Calculated properties

- HBr* → Br* + H* on N-precovered Mo(110) (8.0 N/nm²), in-plane cell area 1.12 nm²: harmonic transition-state theory on RPBE//rev-vdW-DF2 (remark: the layer rearranges into a higher form than its reference, and a lower one may exist; the barrier may be far too high, as the top wasn't joined to the reactant; any barrier to entering the layer is left out; no saddle, as the path falls straight to the products) log10 of the reactive uptake coefficient at 300 °C, excluding site blocking by the layer -8.2
- reaction Ru(PhEt)(chd)* → Ru(chd)* + PhEt* on Ru(0001) precovered with 7.5 NH per nm², 1.59 nm² cell, PhEt: ethylbenzene, chd: 1,3-cyclohexadiene: harmonic transition-state theory on RPBE//rev-vdW-DF2 (remark: DFT didn't follow the whole path; may be too fast, as any rise to the separated fragments isn't counted) log10 of the reactive uptake coefficient at 300 °C, excluding site blocking by the layer -28.6
- conversion of one adsorbed C<sub>2</sub>H<sub>2</sub> to 2 adsorbed CH species on the rhodium (111) surface precovered by CHC at an areal density of 3.0 per nm², in-plane cell area 1.01 nm²: harmonic transition-state theory on optB88-vdW//rev-vdW-DF2 (remark: the same calculation in rev-vdW-DF2 missed its lab check on clean surfaces' barriers; any barrier to entering the layer is left out) log10 of the reactive uptake coefficient at 300 °C, excluding site blocking by the layer 0.0
- splitting of surface-bound SiH<sub>3</sub>Br into adsorbed SiH<sub>3</sub> and one bromine adatom on the silicon-terminated (111) face of C54-structure TiSi<sub>2</sub> precovered with 17.6 extra silicon atoms per square nanometer, in-plane cell area 1.36 nm²: harmonic transition-state theory on optB88-vdW//rev-vdW-DF2 (remark: the same calculation in rev-vdW-DF2 missed its lab check on clean surfaces' barriers; the layer has a lower arrangement that the search missed; the surface itself rearranges; counts from the reactant's rearranged layer; the search may have missed a lower arrangement of the layer) log10 of the probability of reaction per surface impingement from the gas at 300 °C -1.5
- the reaction AlH2Cl* → AlHCl* + H* on Ir(111): harmonic transition-state theory on optB88-vdW//rev-vdW-DF2 (remark: the same calculation in rev-vdW-DF2 missed its lab check on barriers) log10 of the probability of reaction per surface impingement from the gas at 300 °C 0.0
- reaction Cu(hfac)2* → Cu(CF3C(O)CC(CF3)O)(hfac)* + H* on Al-terminated θ-CuAl2(001) precovered with 0.5 hfac per nm², 1.83 nm² cell, hfac: hexafluoroacetylacetonate: harmonic transition-state theory on RPBE//rev-vdW-DF2 (remark: the surface itself rearranges; may be too fast, as any rise to the separated fragments isn't counted) log10 of the reactive uptake coefficient at 300 °C, excluding site blocking by the layer -3.9
- the reaction Ni(acac)2* → Ni(CH3C(O)CC(CH3)O)(acac)* + H* on Al/Ni-terminated NiAl(110) precovered with 2.4 CH3 per nm², 1.64 nm² cell, acac: acetylacetonate: harmonic transition-state theory on r²SCAN+rVV10//rev-vdW-DF2 (remark: the same calculation in rev-vdW-DF2 missed its lab check on clean surfaces' barriers; any barrier to entering the layer is left out; may be too fast, as any rise to the separated fragments isn't counted) log10 of the reactive uptake coefficient at 300 °C, excluding site blocking by the layer -3.6
- AlH(CH<sub>3</sub>)<sub>2</sub>(ads) → AlH(CH<sub>3</sub>)(ads) + CH<sub>3</sub>(ads) on mixed-terminated (Al/Ir) IrAl(110): harmonic transition-state theory on RPBE//rev-vdW-DF2 (remark: it probably has a faster way to split) log10 of the probability of reaction per surface impingement from the gas at 300 °C 0.0
- decomposition of adsorbed SiH<sub>2</sub>I<sub>2</sub> to adsorbed SiHI<sub>2</sub> and adsorbed H on silicon-terminated tetragonal MoSi<sub>2</sub>(112) with 16.9 extra silicon atoms preadsorbed per square nanometer, in-plane cell area 1.24 nm²: harmonic transition-state theory on RPBE//rev-vdW-DF2 (remark: the layer has a lower arrangement that the search missed; the surface itself rearranges; counts from the reactant's rearranged layer; a lower path, on which other bonds change too, may exist) log10 of the probability of reaction per surface impingement from the gas at 300 °C -10.1